Calculated properties

Crystal, Symmetry, Case, Theory, Remark, Result
GeSb₂Se₂Te₂, R3m, "V_Te⁰ (next to 3 Sb), 28-atom cell, chemical potentials of the pure elements", PET-OMat-S (machine-learned potential), doubtful: it includes the strain energy of another functional's geometry, defect formation energy 1.4 eV
HfPtS₄, C2/m, "two-dimensional crystal, 1 layer thick", rev-vdW-DF2, -, ionization potential (IP) 6.3 eV